Simulation summary

[DD-PBE0 on HSE06 geometries] alpha-Al₂O₃ (R3̄c), La incorporated on the Al sublattice paired with C incorporated on the Al sublattice (LaAl–CAl), charge +2, spin 1/2, about C1 symmetry, nucleus: O with 4 Al at 1.85 to 1.98 Å, 4.83 Å from the atom with the most spin: isotropic ¹⁷O hyperfine coupling a = -3.50 MHz, axial ¹⁷O hyperfine coupling b (A∥ = a + 2b) = -2.86 MHz, quadrupole coupling eQVzz/h of ¹⁷O = 2.26 MHz, net spin on the atom (in its Voronoi cell) = 0.015 electrons
[r2SCAN on HSE06 geometries] monoclinic HfO₂ (P2₁/c), interstitial N paired with Zr incorporated on the Hf sublattice (Nᵢ–Zr_Hf), charge 0, spin 1/2, about C1 symmetry, nucleus: O with 1 Zr at 2.05 Å and 2 Hf at 2.06 to 2.10 Å, 3.67 Å from the atom with the most spin (remark: this charge is never the stable one; in a test radical the isotropic part was over 25% off the all-electron value): isotropic ¹⁷O hyperfine coupling a = -3.01 MHz, axial ¹⁷O hyperfine coupling b (A∥ = a + 2b) = -1.78 MHz